| Crystal | System | Functional | Remark | Core-level W 4f7/2 binding energy (from the Fermi level, calibrated to one measured line) [eV] | Core-level W 4f7/2 binding-energy shift (relative to the substrate's own line) [eV] |
|---|---|---|---|---|---|
| W(110) slab with a p(2×1) array of O adatoms in threefold-coordinated hollows (½ monolayer) | surface W atom (bonded to 10 W, and to Cl and Hf of the adsorbate; 1.1 Å below the adsorbate-free surface's top heavy atom) beside the adsorbed product of the step HfCl4 → HfCl3* + Cl*, adsorbed at an areal density of 0.88/nm² | RPBE ΔSCF on r²SCAN+rVV10 geometries | its lab check passed, but had no case like this; the product may have lower forms | 31.26 | -0.13 |